{"formula": "elementary step *H2O + *O → 2 *OH on the Al-terminated (110) surface of Al3Ti", "xc": "harmonic transition-state theory on optB88-vdW//rev-vdW-DF2", "remark": "the same calculation in rev-vdW-DF2 missed its lab check on barriers", "log10 of the forward rate constant in s⁻¹ (200 °C, per site at unit coverages)": 11.1, "log10 of the forward rate constant in s⁻¹ (300 °C, per site at unit coverages)": 11.2, "log10 of the forward rate constant in s⁻¹ (400 °C, per site at unit coverages)": 11.3, "log10 of the backward rate constant in s⁻¹ (300 °C, per site at unit coverages)": 10.3}
{"formula": "bixbyite In2O3", "case": "nitrogen–hydrogen complex (N_O–H_i), charge 0, C1 symmetry, atom: the defect's N, with 1 H and 4 In as neighbours", "xc": "DFT (r2SCAN)", "on-site force constant (stiffest axis, with all other atoms held) [eV/Å²]": 43.0, "on-site force constant (middle axis, with all other atoms held) [eV/Å²]": 16.7, "on-site force constant (softest axis, with all other atoms held) [eV/Å²]": 9.94}
{"formula": "O vacancy with 2 added F atoms near the amorphous HfO2/amorphous In3GaZn2O8 interface", "case": "0.0 Å deep in a-HfO2, measured from interface 2", "xc": "DFT (r2SCAN)", "remark": "one site in one model; includes a wider rearrangement of the stack; a lower structure may be missing; not checked against measurements", "passivation reaction energy (negative if exothermic) exchanging atoms with F2 molecules (Fermi level at mid-gap of amorphous In3GaZn2O8) [eV]": -5.83, "passivation reaction energy (negative if exothermic) from 2 HF, releasing H2 (Fermi level at mid-gap of amorphous In3GaZn2O8) [eV]": -0.19}
{"formula": "amorphous InGaZnO_x (In/Ga/Zn molar ratio 1/1/2)", "case": "Zn atom (bonded to 4 O at 1.92 to 2.06 Å), pristine, quenched model 5", "xc": "HSE06 on r2SCAN geometries", "remark": "such values missed their lab check; a learned potential made the glass", "quadrupole coupling C_Q of ⁶⁷Zn [MHz]": 29.7}
{"formula": "wurtzite ZnO", "sg": "P63mc", "case": "copper–vacancy complex (Cu_Zn–V_O), charge +2, spin 1/2, about Cs symmetry, nucleus: O with 1 Cu at 1.85 Å and 3 Zn at 1.97 to 2.02 Å, 1.85 Å from the atom with the most spin, mean of 2 alike", "xc": "hybrid DFT (HSE06)", "isotropic ¹⁷O hyperfine coupling a [MHz]": -14.2, "axial ¹⁷O hyperfine coupling b (A∥ = a + 2b) [MHz]": -12.6, "quadrupole coupling eQVzz/h of ¹⁷O [MHz]": -1.13, "field-gradient asymmetry η": 0.66, "net spin on the atom (in its Voronoi cell) [electrons]": 0.068, "net s spin on the atom (in its PAW sphere) [electrons]": 0.002}
{"formula": "a-Al2O3 (7.2 OH/nm²)", "case": "reaction PhPO3H2 → C6H6O3P* + H* (by O-H scission; PhPO3H2 = phenylphosphonic acid), surface cell area 1.11 nm²", "xc": "r2SCAN+rVV10", "remark": "this method missed its lab check on barriers; a lower path may exist; one patch of a glass that a learned potential made; other bonds change too; the slab has a lower form", "transition-state energy (relative to the separated reactants) [eV]": -1.71}
{"formula": "diamond cubic Si", "sg": "Fd-3m", "case": "carbon–hydrogen complex (C_i–H_i), charge 0, spin 1/2, about C1 symmetry, nucleus: C with 1 H at 1.10 Å and 3 Si at 1.84 to 1.91 Å, part of the defect, 1.84 Å from the atom with the most spin", "xc": "r2SCAN on HSE06 geometries", "net spin on the atom (in its Voronoi cell) [electrons]": 0.018}
{"formula": "amorphous indium gallium oxide with an atomic In:Ga ratio of 2:1", "case": "In atom (bonded to 5 O at 2.05 to 2.60 Å), pristine, quenched model 2", "xc": "DFT (r2SCAN)", "remark": "such values missed their lab check, which had only other elements; a learned potential made the glass", "quadrupole coupling C_Q of ¹¹⁵In [MHz]": 185, "field-gradient asymmetry η": 0.48}